Calculated properties

Q: What does DFT (PBEsol) give for In3AlN2As2 (C2)?
A: The density of states within about 0.2 eV of the Fermi level is 0.045 states/eV per atom.

Q: What does DFT (PBEsol) give for PbFe$_3$Sb$_2$ (P-6m2, No. 187) (remark: without LO-TO splitting)?
A: The highest zone-center phonon frequency is 225 cm-1.

Task: estimate the DFT (PBEsol) result for Ru$_6$YP$_4$ (P-6m2, No. 187).
Answer: bulk modulus 258 GPa

Task: estimate the r2SCAN meta-GGA result for Sb4AlNAs4 (I-4) (on the lattice of Sb4GaNAs4).
Answer: mean distance to the nearest neighbour 2.346 Å and mean distance from the Al site to its 4 nearest neighbours 2.450 Å